Computed values

## LiCu2H6 (P321)
DFT (PBEsol) results
density ρ: 3.733 g/cm^3
mean nearest-neighbor separation: 1.700 angstrom
length of lattice vector a: 4.268 angstrom
cell length c: 3.951 angstrom
average distance from the Cu site to its 6 nearest neighbors: 1.662 angstrom